[r2SCAN + T-matrix and Boltzmann transport] 4H-SiC [P63mc], Pt on C's site, 4H polytype, quasi-cubic (k) C site, charge +2, no free-carrier scattering, 1e20 defects/cm³ (remark: this method missed its lab check on dopants that give free carriers; the defect's scattering is probably a little low): lattice thermal conductivity perpendicular to the c axis at room temperature = 122 W/m·K, lattice thermal conductivity along the c axis at room temperature = 104 W/m·K
[r2SCAN + T-matrix and Boltzmann transport] ZnInGaO4 [R3m], As on Zn's site, ordered model, charge +1, no free-carrier scattering, 1e20 defects/cm³, averaged over directions (remark: this method missed its lab check on dopants that give free carriers; the real, disordered material conducts heat much less well): lattice thermal conductivity κ_L at room temperature in the mass-only approximation for defect scattering = 24.6 W/m·K
[PBEsol (partly with r2SCAN force constants) + T-matrix and Boltzmann transport] wurtzite AlN [P63mc], interstitial Ni, charge +2, 2 unpaired electrons, no free-carrier scattering, averaged over directions (remark: the same calculation in r2SCAN missed its lab check on dopants that give free carriers; the defect's scattering is probably a little low; leaves out scattering by the defect's spin or reorientation): phononic thermal conductivity at room temperature with 1 × 10¹⁷ defects per cubic centimeter = 312 W/m·K, lattice thermal conductivity κ_L (300 K, 1e18 defects/cm³) = 306 W/m·K, lattice thermal conductivity (LTC) with 1 × 10^19 defects/cm^3 at room temperature = 262 W/m·K, κ_L at room temperature with 1 × 10²⁰ defects/cm³ = 138 W/m·K, lattice part of the thermal conductivity at room temperature with 1 × 10²¹ defects per cm³ = 45.8 W/m·K
[r2SCAN + T-matrix and Boltzmann transport] α-Al2O3, point defect Pd_{Al}, defect charge +1, concentration 1e20 cm⁻³, carrier-phonon scattering not included (remark: this method missed its lab check on dopants that give free carriers; the defect's scattering is probably a little low): lattice thermal conductivity perpendicular to the c axis at room temperature = 30.8 W/m·K, lattice thermal conductivity along the c axis at room temperature = 31.7 W/m·K
[HSE06 (partly with r2SCAN force constants) + T-matrix and Boltzmann transport] β-Ga2O3, point defect Ca_{Ga}, octahedrally coordinated Ga site, q = -1, defect density 1e20 cm⁻³, without phonon-carrier scattering, orientation-averaged (remark: the same calculation in r2SCAN missed its lab check on dopants that give free carriers; the defect's scattering is probably a little low): κ_ph at room temperature for a 20 nm phonon-boundary scattering length = 5.23 W/m·K, κ_ph at room temperature for a 100 nm phonon-boundary scattering length = 8.22 W/m·K, κ_ph at room temperature for a 1000 nm phonon-boundary scattering length = 12.2 W/m·K